DFT results

crystal, symmetry, case, functional, remark, strain energy Es [meV/atom]
Ni2AuSn, Cmcm, "+2.4% biaxial strain in the (001) plane, other dimensions held", DFT-PBEsol, doubtful, 16.78